{"formula": "Sn2TeSe", "sg": "Pmc21, no. 26", "xc": "r²SCAN+rVV10", "average Bader volume per Sn atom [Å³]": 25.7, "average Bader volume per Te atom [Å³]": 36.3, "average Bader volume per Se atom [Å³]": 31.7}